Calculated properties

Task: estimate the HSE06 result for a neutral S-on-Hf antisite in a sheet of Hf2TiS6 (36-atom cell, from the pure elements) (remark: doubtful: it includes the strain energy of another functional's geometry).
Answer: defect formation energy 6.9 eV

Q: What does PBEsol give for ZrCrAlC (11-20) in P-6m2 (6.1 Å thick layer)?
A: The work function is 3.3 eV.

Q: What does PBEsol give for W_Zr in ZrNi4P2 in P42/mnm (1 out of 4)?
A: The substitution energy is 3.3 eV.

Q: What does r2SCAN give for neutral H_i in MgCd2Se2Te in P3m1 (24-atom simulation cell)?
A: The largest shift of a host atom is 0.573 Å.

Task: estimate the MS-B86bl result for neutral Y_Hf in Y2HfN3 in P-3m1 (24-atom supercell, elemental reference states) (remark: doubtful: it includes the strain energy of another functional's geometry).
Answer: defect formation energy 0.2 eV

Task: estimate the r²SCAN+D4 result for neutral Va_O (4-fold site) in KBO2 in R-3c (48-atom supercell, elemental reference states).
Answer: defect formation energy 5.8 eV

Q: What does HSE06 give for neutral Va_P (site 2 of 4) in Al6P4AsSb in Pm (48-atom simulation cell)?
A: The computed widest gap near the Fermi level is 0.630 eV, the computed gap between filled and empty levels is 0.630 eV, the net spin moment of the cell is 1 μB and the largest spin moment on one atom is 0.069 μB.

Task: estimate the PBEsol result for Sc5In3C4S4 in Cm.
Answer: energy of formation -0.7 eV per atom

Q: What does TM give for neutral Va_Cr in Cs2NaCrF6 in Fm-3m (40-atom simulation cell)?
A: The net spin moment of the cell is 6 μB and the largest spin moment on one atom is 2.001 μB.

Q: What does r²SCAN+rVV10 give for Ge substituting for Al in InGaAlSb3 in Amm2 (1 in 4)?
A: The substitution energy is 0.3 eV.

Q: What does SevenNet-0 (machine-learned potential) give for Mn5Rh in P-62m?
A: The shear modulus (Hill average) is 61.98 GPa, the Young's modulus (Hill average) is 174.3 GPa, the elastic constant C11 is 373.5 GPa, the elastic constant C12 is 310.1 GPa, the elastic constant C13 is 227.7 GPa and the elastic constant C33 is 510.9 GPa.

Q: What does DD-RSH-CAM give for neutral Ga_Na (site 1 of 2) in Na3GaI4 in I4/mmm (32-atom simulation cell)?
A: The computed widest gap near the Fermi level is 3.162 eV and the computed gap between filled and empty levels is 3.162 eV.

Q: What does optB88-vdW give for Sc2Ni3Zn (10-10) in P63/mmc (4.3 Å thick layer) (remark: doubtful: it includes the strain energy of another functional's geometry)?
A: The surface energy is 2.1 J/m².

Q: What does rVV10 give for a two-dimensional structure of WSnS4 in Cm (3 monolayers)?
A: The cleavage energy is 0.4 J/m².

Task: estimate the r²SCAN+SOC result for Zn2CuAg in Imma.
Answer: density of states within about 0.4 eV of the Fermi level 0.253 states/eV per atom

Q: What does r2SCAN give for SnGe2SiSe7S in P1 (remark: doubtful)?
A: The hole mass (harmonic mean over directions) is 0.574 m_e.